First-principles data

With r²SCAN, we obtain for BaInPd (001) [C2/m] (11.4 Å film) an average nearest-neighbour interatomic distance of 2.800 Å, a distance between the top and bottom atomic planes of the slab of 9.556 Å and a smallest interatomic separation of 2.702 Å. Calculations on FePt5Zn4 (110) [P4/mmm] (6.0 Å film) with r²SCAN yield an average nearest-neighbour interatomic distance of 2.617 Å, a distance between the top and bottom atomic planes of the slab of 4.316 Å and a smallest interatomic separation of 2.586 Å.